First-principles data

At the r2SCAN+U level, Na₂VO(P₂O₇) (#14) shows an energy above the hull (EAH) of 9 meV atom⁻¹ and a mass per unit volume of 2.99 g/cm^3.
According to DFT (r2SCAN), K₂TcN₃ (#63) has an energy above the hull (EAH) of 12 meV atom⁻¹, a cohesion energy of 4.04 eV per atom and a mass per unit volume of 3.02 g/cm^3.